## InGaZnO4 in the amorphous state, O atom (bonded to 2 Ga and 2 Zn; 3.11 Å from the defect) at an O vacancy holding two H (charge +2; as one H on metal and a hydroxyl; the missing O was bonded to 2 In, 1 Ga and 1 Zn; nearest metals Ga at 2.0 Å, In at 2.2 Å, Zn at 2.5 Å, In at 2.5 Å and Zn at 3.2 Å)
HSE06 on r2SCAN geometries results
remark: such values missed their lab check; a learned potential made the glass
nuclear quadrupole coupling constant C_Q of ¹⁷O: -2.41 MHz